Simulation summary

an O vacancy holding two H in amorphous InGaZnO4 of low density (5.53 g/cm³); HSE06 hybrid DFT (remark: a learned potential made the glass; not checked against measurements; the RPA puts such levels lower in energy); σ of ε(+2/0) over sites: 0.17 eV; site-to-site variation (standard deviation) of the +2/0 level, after any energetically favorable hop at each charge: 0.18 eV
an O vacancy holding one H in amorphous In-Zn oxide (In:Zn = 1:1); HSE06 (relaxed in HSE06) (remark: a learned potential made the glass; not checked against measurements; the RPA puts such levels lower in energy; leaves out sites that trap nothing; some of its traps are shallow in r2SCAN, and may ionise in a larger cell); σ of ε(+1/-1) over sites: 0.36 eV; site-to-site variation (standard deviation) of the +1/-1 level, after any energetically favorable hop at each charge: 0.25 eV
V_O in amorphous In-Ga-O (In:Ga = 1:2 at. ratio); HSE06 (relaxed in HSE06) (remark: a learned potential made the glass; not checked against measurements; the RPA puts such levels lower in energy; some of its traps are shallow in r2SCAN, and may ionise in a larger cell); σ of ε(+2/0) over sites: 0.48 eV; site-to-site variation (standard deviation) of the +2/0 level, after any energetically favorable hop at each charge: 0.40 eV; inter-site standard deviation of the ε(+2/0) transition level, same-site charge states: 0.41 eV
two H trapped at one O vacancy in amorphous Ga–Zn–O with an Ga:Zn cation ratio of 1:5; r2SCAN meta-GGA (remark: a learned potential made the glass; not checked against measurements; the RPA puts such levels lower in energy); σ of ε(+2/0) over sites: 0.33 eV; site-to-site variation (standard deviation) of the +2/0 level, after any energetically favorable hop at each charge: 0.33 eV
H interstitial in amorphous Ga-Zn-O (Ga:Zn = 2:1); HSE06 hybrid DFT (remark: a learned potential made the glass; not checked against measurements; the RPA puts such levels lower in energy); σ of ε(+1/-1) over sites: 0.19 eV; site-to-site variation (standard deviation) of the +1/-1 level, after any energetically favorable hop at each charge: 0.20 eV; site-to-site standard deviation of the charge transition level ε(+1/-1) with the -1 state restricted to the hydride: 0.21 eV
V_O in amorphous In-Ga-O (In:Ga = 2:1 at. ratio); HISS (remark: a learned potential made the glass; not checked against measurements; leaves out sites that trap nothing; some of its traps are shallow in r2SCAN, and may ionise in a larger cell); σ of ε(+2/0) over sites: 0.36 eV; site-to-site variation (standard deviation) of the +2/0 level, after any energetically favorable hop at each charge: 0.33 eV; inter-site standard deviation of the ε(+2/0) transition level, same-site charge states: 0.38 eV
V_O+2H complex in a-InGaZnO (In:Ga:Zn = 5:1:6); r2SCAN meta-GGA (remark: a learned potential made the glass; not checked against measurements; the RPA puts such levels lower in energy; some of its traps are shallow in r2SCAN, and may ionise in a larger cell); σ of ε(+2/0) over sites: 0.20 eV; site-to-site variation (standard deviation) of the +2/0 level, after any energetically favorable hop at each charge: 0.25 eV
a-In-Ga-Zn-O (In:Ga:Zn = 1:2:1) containing an O_i defect; HISS (remark: a learned potential made the glass; not checked against measurements, and a related check on crystals missed); σ of ε(0/-2) over sites: 0.24 eV; SD over sites of the (0/-2) CTL above the VBM: 0.30 eV
H interstitial in amorphous In-Zn-O (In:Zn = 1:5); HSE06 hybrid DFT (remark: a learned potential made the glass; not checked against measurements; the RPA puts such levels lower in energy; some of its traps are shallow in r2SCAN, and may ionise in a larger cell); σ of ε(+1/-1) over sites: 0.21 eV; site-to-site variation (standard deviation) of the +1/-1 level, after any energetically favorable hop at each charge: 0.26 eV
N on O's site in amorphous In-Ga-Zn oxide (In:Ga:Zn = 10:1:1); DD-PBE0 (remark: a learned potential made the glass; not checked against measurements, and a related check on crystals missed); σ of ε(+1/-1) over sites: 0.28 eV; SD over sites of the (+1/-1) CTL above the VBM: 0.29 eV
H_O (one H on an O site) in amorphous In-Ga-Zn oxide with In:Ga:Zn = 2:1:2; HISS (remark: a learned potential made the glass; not checked against measurements; leaves out sites that trap nothing; some of its traps are shallow in r2SCAN, and may ionise in a larger cell); σ of ε(+1/-1) over sites: 0.20 eV; site-to-site variation (standard deviation) of the +1/-1 level, after any energetically favorable hop at each charge: 0.25 eV
one N atom replacing one O atom in amorphous In-Ga-Zn oxide (In:Ga:Zn atomic ratio 1:4:1); HSE06 hybrid DFT (remark: a learned potential made the glass; not checked against measurements, and a related check on crystals missed; a single hole may be bound too weakly); σ of ε(+1/0) over sites: 0.39 eV; σ of ε(0/-1) over sites: 0.42 eV; SD over sites of the (+1/0) CTL above the VBM: 0.35 eV; SD over sites of the (0/-1) CTL above the VBM: 0.37 eV
H interstitial in amorphous In-Zn-O (In:Zn = 1:3); HSE06 hybrid DFT (remark: a learned potential made the glass; not checked against measurements; the RPA puts such levels lower in energy; some of its traps are shallow in r2SCAN, and may ionise in a larger cell); σ of ε(+1/-1) over sites: 0.21 eV; site-to-site variation (standard deviation) of the +1/-1 level, after any energetically favorable hop at each charge: 0.21 eV; site-to-site standard deviation of the charge transition level ε(+1/-1) with the -1 state restricted to the hydride: 0.16 eV
Cl on O's site in amorphous In-Ga-Zn oxide (In:Ga:Zn = 2:1:1); r2SCAN meta-GGA (remark: a learned potential made the glass; not checked against measurements; some of its traps are shallow in r2SCAN, and may ionise in a larger cell); σ of ε(+1/-1) over sites: 0.34 eV
one N atom replacing one O atom in amorphous In-Ga-Zn oxide (In:Ga:Zn atomic ratio 5:1:3); HSE06 hybrid DFT (remark: a learned potential made the glass; not checked against measurements, and a related check on crystals missed); σ of ε(+1/-1) over sites: 0.27 eV; SD over sites of the (+1/-1) CTL above the VBM: 0.24 eV
N on O's site in amorphous In-Zn oxide (In:Zn = 1:2); HSE06 hybrid DFT (remark: a learned potential made the glass; not checked against measurements, and a related check on crystals missed); σ of ε(+1/-1) over sites: 0.19 eV; SD over sites of the (+1/-1) CTL above the VBM: 0.23 eV
an O vacancy holding one H in amorphous Ga-Zn oxide (Ga:Zn = 1:1); HSE06 (relaxed in HSE06) (remark: a learned potential made the glass; not checked against measurements; the RPA puts such levels lower in energy; some of its traps are shallow in r2SCAN, and may ionise in a larger cell); σ of ε(+1/-1) over sites: 0.27 eV; site-to-site variation (standard deviation) of the +1/-1 level, after any energetically favorable hop at each charge: 0.27 eV
one F atom replacing one O atom in amorphous In-Ga-Zn oxide (In:Ga:Zn atomic ratio 1:1:2); HISS (remark: a learned potential made the glass; not checked against measurements; some of its traps are shallow in r2SCAN, and may ionise in a larger cell); σ of ε(+1/-1) over sites: 0.36 eV
O interstitial in amorphous In-Ga-O (In:Ga = 1:1); HISS (remark: a learned potential made the glass; not checked against measurements, and a related check on crystals missed); σ of ε(0/-2) over sites: 0.19 eV; SD over sites of the (0/-2) CTL above the VBM: 0.17 eV
O vacancy occupied by a single H atom in a-In₂O₃; HISS (remark: a learned potential made the glass; not checked against measurements; only 7 of 21 sites gave a value; leaves out sites that trap nothing; some of its traps are shallow in r2SCAN, and may ionise in a larger cell); σ of ε(+1/-1) over sites: 0.17 eV; site-to-site variation (standard deviation) of the +1/-1 level, after any energetically favorable hop at each charge: 0.16 eV
N on O's site in amorphous In-Ga-Zn oxide (In:Ga:Zn = 1:3:2); HSE06 (relaxed in HSE06) (remark: a learned potential made the glass; not checked against measurements, and a related check on crystals missed); σ of ε(+1/-1) over sites: 0.19 eV; σ of ε(+1/0) over sites: 0.45 eV; σ of ε(0/-1) over sites: 0.29 eV; SD over sites of the (+1/-1) CTL above the VBM: 0.16 eV; SD over sites of the (+1/0) CTL above the VBM: 0.44 eV; SD over sites of the (0/-1) CTL above the VBM: 0.31 eV
one N atom replacing one O atom in amorphous In-Ga-Zn oxide (In:Ga:Zn atomic ratio 4:2:3); HSE06 hybrid DFT (remark: a learned potential made the glass; not checked against measurements, and a related check on crystals missed; a single hole may be bound too weakly); σ of ε(+1/0) over sites: 0.22 eV; σ of ε(0/-1) over sites: 0.38 eV; SD over sites of the (+1/0) CTL above the VBM: 0.22 eV; SD over sites of the (0/-1) CTL above the VBM: 0.38 eV
substitutional nitrogen impurity (N_O) in amorphous Ga₂O₃; r2SCAN meta-GGA (remark: a learned potential made the glass; not checked against measurements, and a related check on crystals missed; a single hole may be bound too weakly); σ of ε(+1/0) over sites: 0.50 eV; σ of ε(0/-1) over sites: 0.22 eV; SD over sites of the (+1/0) CTL above the VBM: 0.52 eV; SD over sites of the (0/-1) CTL above the VBM: 0.25 eV
a-In-Ga-Zn-O (In:Ga:Zn = 2:1:3) containing an O_i defect; r2SCAN meta-GGA (remark: a learned potential made the glass; not checked against measurements, and a related check on crystals missed); σ of ε(0/-2) over sites: 0.30 eV; SD over sites of the (0/-2) CTL above the VBM: 0.27 eV
one F atom replacing one O atom in amorphous In-Ga-Zn oxide (In:Ga:Zn atomic ratio 1:3:6); HSE06 (relaxed in HSE06) (remark: a learned potential made the glass; not checked against measurements; some of its traps are shallow in r2SCAN, and may ionise in a larger cell); σ of ε(+1/-1) over sites: 0.16 eV
nitrogen substituting for oxygen in amorphous indium zinc oxide with In:Zn = 5:1; HISS (remark: a learned potential made the glass; not checked against measurements, and a related check on crystals missed); σ of ε(+1/-1) over sites: 0.33 eV; SD over sites of the (+1/-1) CTL above the VBM: 0.41 eV
interstitial H in amorphous Ga-Zn oxide (Ga:Zn = 1:2); HISS (remark: a learned potential made the glass; not checked against measurements); site-to-site standard deviation of the charge transition level ε(+1/-1) with the -1 state restricted to the hydride: 0.18 eV
H interstitial in amorphous Ga-Zn-O (Ga:Zn = 5:1); HSE06 (relaxed in HSE06) (remark: a learned potential made the glass; not checked against measurements; the RPA puts such levels lower in energy; some of its traps are shallow in r2SCAN, and may ionise in a larger cell); σ of ε(+1/-1) over sites: 0.17 eV; site-to-site variation (standard deviation) of the +1/-1 level, after any energetically favorable hop at each charge: 0.17 eV
V_O in a-In-Ga-Zn-O (In:Ga:Zn = 1:1:4); r2SCAN meta-GGA (remark: a learned potential made the glass; not checked against measurements; the RPA puts such levels lower in energy; some of its traps are shallow in r2SCAN, and may ionise in a larger cell); σ of ε(+2/0) over sites: 0.34 eV; site-to-site variation (standard deviation) of the +2/0 level, after any energetically favorable hop at each charge: 0.31 eV; inter-site standard deviation of the ε(+2/0) transition level, same-site charge states: 0.22 eV
a-In-Ga-Zn-O (In:Ga:Zn = 2:2:1) containing an H_i defect; HSE06 hybrid DFT (remark: a learned potential made the glass; not checked against measurements; the RPA puts such levels lower in energy; some of its traps are shallow in r2SCAN, and may ionise in a larger cell); σ of ε(+1/-1) over sites: 0.25 eV; site-to-site variation (standard deviation) of the +1/-1 level, after any energetically favorable hop at each charge: 0.25 eV
a-In-Ga-Zn-O (In:Ga:Zn = 3:2:1) containing an H_i defect; HSE06 (relaxed in HSE06) (remark: a learned potential made the glass; not checked against measurements; the RPA puts such levels lower in energy); site-to-site standard deviation of the charge transition level ε(+1/-1) with the -1 state restricted to the hydride: 0.16 eV
N on O's site in amorphous In-Ga-Zn oxide (In:Ga:Zn = 3:1:2); HSE06 hybrid DFT (remark: a learned potential made the glass; not checked against measurements, and a related check on crystals missed); σ of ε(+1/-1) over sites: 0.23 eV; SD over sites of the (+1/-1) CTL above the VBM: 0.26 eV